Simulation summary

[r2SCAN+rVV10] Tl₄Y₃NpSe₈ [No. 166]: density of states effective mass for electrons = 1.6 m0, conduction-band effective DOS at 300 K = 5.2e+19 per cm³, ΔE to next CB (same spin) = 0.00 eV, separation between the spin-up and spin-down conduction band minima = 0.07 eV, m_h* = 1.3 m0, DOS effective mass m*_DOS (holes) = 1.6 m0